DFT results

formula; space group; functional; result
RhAg₄Zn₅; P4/mmm, tetragonal; r²SCAN; "imaginary dielectric function ε2 (interband only) at 0.5 eV 75; imaginary dielectric function ε2 (interband only) at 0.75 eV 48; imaginary dielectric function ε2 (interband only) at 1 eV 32; imaginary dielectric function ε2 (interband only) at 1.25 eV 19; imaginary dielectric function ε2 (interband only) at 1.5 eV 14; imaginary dielectric function ε2 (interband only) at 2 eV 7.5"
La2PtCuGe4; Amm2; r²SCAN; ρ × λ (worst axis) 34.8 ×10⁻¹⁶ Ω m²
Ca2Pd2Ge3; Cmcm; r²SCAN; cell volume per atom 19.6 Å^3/atom
CuAuF₄; I4/mcm, tetragonal; r²SCAN; cell volume per atom 12.3 Å^3/atom
CaPt₂Ga₂; P4/nmm, tetragonal; r²SCAN; "R at λ = 450 nm 55 %; R at λ = 550 nm 69 %; R at λ = 633 nm 69 %; R at λ = 650 nm 69 %"
Ca₂YbSb₂; P3̄m1, trigonal; r²SCAN+rVV10; "size of the Sb NMR quadrupolar coupling CQ 17.8 MHz; highest nuclear quadrupole resonance frequency of antimony 5.35 MHz"
ZrF₄; P2₁/c, monoclinic; r²SCAN shifted to the HSE06 gap; "optical absorption edge at 1 μm⁻¹ (direct transitions only) 8.13 eV; calculated absorption onset relative to the band gap 0.28 eV; optical absorption edge at 10 μm⁻¹ (direct transitions only) 8.55 eV; absorption coefficient at 589 nm from direct transitions 0.00 per μm; ideal PCE at 0.5 μm absorber thickness (direct transitions only) 0.0 %"
Ba₃Bi₂O₆; P1̄, triclinic; r²SCAN shifted to the HSE06 gap; "refractive index in the long-wavelength limit 2.02; electronic part of the relative permittivity (εel) 4.07; RI at 589 nm 2.08; zero-frequency electronic birefringence Δn(0) 0.060; birefringence (λ = 589 nm) 0.069; constringence 21"
NaMnAsO₄; Pnma, orthorhombic; r²SCAN+U; "average Bader charge of Na 0.88 e; average Bader charge of Mn 1.59 e; average Bader charge of As 2.78 e; average Bader charge of O -1.31 e"
K₃ThU₂O₉; P3m1, trigonal; r²SCAN+U; "energy above hull (E_hull) 52 meV/atom; theoretical density 6.46 g/cm³"
Zn₂In₂Bi; P4/mbm, tetragonal; r²SCAN; ρ × λ (worst axis) 12.3 ×10⁻¹⁶ Ω m²
YSc2Pt3; P4/mmm; r²SCAN; "Vzz(Y) -4.61 ×10²¹ V/m²; ηQ(Y) 0.00; Vzz(Sc) 0.75 ×10²¹ V/m²; ηQ(Sc) 0.00; size of the Sc NMR quadrupolar coupling CQ 3.98 MHz; highest nuclear quadrupole resonance frequency of scandium 0.853 MHz"
C₁₁H₁₁CuNO₇; P1̄, triclinic; r²SCAN+rVV10 shifted to the HSE06 gap; "optical absorption edge at 1 μm⁻¹ (direct transitions only) 3.55 eV; calculated absorption onset relative to the band gap 0.18 eV; optical absorption edge at 10 μm⁻¹ (direct transitions only) 4.26 eV; absorption coefficient at 589 nm from direct transitions 0.00 per μm; ideal PCE at 0.5 μm absorber thickness (direct transitions only) 0.9 %"
CsBiIn₂Cl₆; R3, rhombohedral; r²SCAN+rVV10; electron effective mass m* 1.70 m_e
Hf₆CuTe₂; P6̄2m, hexagonal; r²SCAN; average interband ε₂ between 800 and 2500 nm 40
TaVRu2Sb2; Pm; r²SCAN; "mean Ta Bader volume 15.5 Å^3; mean V Bader volume 11.8 Å^3; mean Ru Bader volume 20.2 Å^3; mean Sb Bader volume 22.5 Å^3"
CsCrH4; C2/m; r²SCAN; "energy above hull (E_hull) 32 meV/atom; cohesion energy 2.38 eV per atom; theoretical density 3.37 g/cm³"
Cu₂SnS₂; Pm, monoclinic; r²SCAN; "nearest-neighbour Cu–S distance 2.24 Å; nearest-neighbour Sn–S distance 2.61 Å"
Cu2SO4; C2/c; r²SCAN + spin-orbit coupling; "hole-band spin splitting 0.00 meV; valence-band spin-splitting coefficient α 0.00 eV Å; spin-splitting energy ΔE (CB) 0.00 meV; spin-splitting coefficient α for conduction electrons 0.00 eV Å"
Na3Ca2SbS6; C2/m; r²SCAN; energy offset between the first and second valence bands 0.00 eV
La2AgAu3; Imm2; r²SCAN; "Vzz(Ag) 13.0 ×10²¹ V/m²; ηQ(Ag) 0.93"
LaMgNi; Pmma, orthorhombic; r²SCAN; "occupation n_5d per La atom 2.6; centroid of the occupied La 5d PDOS (EF = 0) -1.83 eV; occupation n_4f per La atom 0.2; centroid of the occupied La 4f PDOS (EF = 0) -1.34 eV; occupation n_3d per Ni atom 9.0; centroid of the occupied Ni 3d PDOS (EF = 0) -1.70 eV"
Sc₆BiSb₂Te₃; C2/m, monoclinic; r²SCAN+rVV10; Te 5p projected DOS at the Fermi level (states/eV per Te atom) 0.065
AgCrGeSe3; Cmcm; r²SCAN; "shear modulus 23.6 GPa; Young's modulus E 60.8 GPa; transverse contraction ratio 0.29; theoretical density 5.91 g/cm³; bulk modulus −V(∂P/∂V) 40.6 GPa; universal elastic anisotropy index 1.7"